Simulation summary

tetragonal Sc<sub>3</sub>Pd<sub>4</sub>Al intermetallic (space group No. 139) by r2SCAN meta-GGA => reflectance at a wavelength of 450 nm 28 %, reflectance at a wavelength of 550 nm 35 %, reflectance at a wavelength of 633 nm 60 %, reflectance at a wavelength of 650 nm 65 %
orthorhombic Tl<sub>5</sub>TaS<sub>4</sub>Cl<sub>2</sub> (space group No. 38) by r2SCAN+rVV10 => E<sub>hull</sub> 49 meV atom⁻¹, E<sub>coh</sub> 3.80 eV/atom, ρ 6.32 g/cm³, formation energy E<sub>f</sub> calculated with spin–orbit coupling (SOC) -0.814 eV/atom
orthorhombic lithium iron fluoride (Li<sub>2</sub>FeF<sub>5</sub>) (space group No. 63) by r2SCAN+U shifted to the HSE06 gap => direct-transition absorption onset at α = 1 × 10⁴ cm⁻¹ 5.28 eV, calculated absorption onset energy minus bandgap 0.19 eV, direct-transition absorption onset at α = 10 × 10⁴ cm⁻¹ 5.98 eV, coefficient of direct absorption for 589 nm light 0.00 per μm, maximum theoretical PV efficiency for a 0.5-micrometer-thick absorber (direct absorption only) 0.0 %
triclinic K<sub>3</sub>H<sub>2</sub>At<sub>3</sub> (space group No. 2) by r2SCAN shifted to the HSE06 gap + spin-orbit coupling => long-wavelength refractive index 1.79, ε<sub>inf</sub> 3.20, index of refraction n for 589 nm light 1.86, birefringence Δn at long wavelengths 0.036, birefringence at 589 nm 0.040, Abbe number V<sub>d</sub> 15
cubic ordered V<sub>3</sub>Ga<sub>0.5</sub>Al<sub>0.5</sub> (space group No. 200) by r2SCAN meta-GGA => real dielectric function ε<sub>1</sub>(633 nm) 5.2, imaginary part of the dielectric constant at a wavelength of 633 nm 28
monoclinic Sb<sub>2</sub>Se<sub>3</sub> (space group No. 11) by r2SCAN+rVV10 shifted to the HSE06 gap => index of refraction for b-polarized light (589 nm) 4.91, principal refractive index at 589 nm (5° from a) 3.79, refractive index at 589 nm approximately along c* 5.21 [lab value: Sb2Se3 (Pnma): refractive index = 4.05 (at 1550 nm, crystalline state, ellipsometry)]
Ba2Rh4InSn (space group P-3m1) by r2SCAN meta-GGA => cell volume per atom 25.6 A^3/atom
tetragonal Zr<sub>2</sub>FeIr<sub>2</sub>CuAl<sub>2</sub> (space group No. 115) by r2SCAN meta-GGA => D(E<sub>F</sub>) 0.53 per eV per atom